Simulation summary

SiMe3F adsorbed on amorphous HfO2 with 6.7 OH per nm², coverage 0.84 per nm², intact
functional: rev-vdW-DF2//r2SCAN+rVV10
remark: not checked against measurements; one small patch, and a learned potential made the glass
E<sub>slab</sub>+ads − E<sub>slab</sub> − E<sub>ads</sub>,free: -0.70 eV

interstitial H in amorphous In-Ga-Zn oxide (In:Ga:Zn = 2:1:3), 162-atom sample no. 4
functional: r2SCAN + transition-state theory
remark: a learned potential made the glass; not checked against measurements
proton diffusivity relative to that of the deuteron at 100 °C: 2.8
proton diffusivity relative to that of the deuteron at 200 °C: 2.2
proton diffusivity relative to that of the deuteron at 300 °C: 1.9
proton diffusivity relative to that of the deuteron at 400 °C: 1.7

aqueous equilibrium [MoO3(H3SiO4)]⁻ + H4SiO4 ⇌ [MoO2(H3SiO4)2(OH)]⁻, ligand, in any protonation state: silicate
functional: LC-ωPBE-D3(BJ)/SMD//B3LYP-D4 with no outer waters
remark: not checked against measurements, and ωB97M-V/SMD's mean absolute error on binding constants is 8.1 log units
log K at 25 °C: -5.9

the reaction TiBr2* → TiBr* + Br* on Si-terminated C49-TiSi2(021) (axes a < c < b)
functional: rev-vdW-DF2
remark: this method missed its lab check
activation energy from the adsorbed reactant: 0.28 eV

hydroxylated α-Al2O3(0001), with 15.3 bridging OH per nm², C atom (bonded to 3 H and C; one of 8 alike) of intact adsorbed Ti(OiPr)4, coverage 0.73 per nm²
functional: HSE06 ΔSCF on r2SCAN+rVV10 geometries
remark: not checked against measurements
core-level C 1s binding-energy shift (relative to C bonded to 3 H and C in gaseous Ti(OiPr)4): -0.60 eV

amorphous In-Ga-Zn oxide (In:Ga:Zn = 1:1:2), O atom (bonded to 2 In and 1 Ga; 3.75 Å from the defect) at an O vacancy holding one H (charge -1; as H on metal; the missing O was bonded to 2 In and 2 Zn; nearest metals In at 1.7 Å, Zn at 1.9 Å, Zn at 2.0 Å, Zn at 2.6 Å and Zn at 3.3 Å)
functional: HSE06 on r2SCAN geometries
remark: such values missed their lab check; a learned potential made the glass; it may ionize in a larger cell; metals trap two of the electrons, and in HSE06 such forms are almost never as stable as charge +1; includes a lasting rearrangement of the glass
¹⁷O quadrupolar coupling constant C_Q: 3.83 MHz

the gas-phase dissociative electron attachment e⁻ + TeHCl → TeCl + H⁻
functional: CCSD(T)//ωB97X-D3(BJ)
remark: not checked against measurements
0 K thermochemical threshold energy: 1.85 eV

wurtzite AlN [P63mc], interstitial C, net spin 2 μB at charge 0 and 1 μB at charge -1, in a metastable form at charge 0
functional: DD-r2SCAN
remark: the spin is unsure
ΔQ (0/-1): 1.88 amu^½ Å
maximum atomic displacement between charge states 0 and -1: 0.28 Å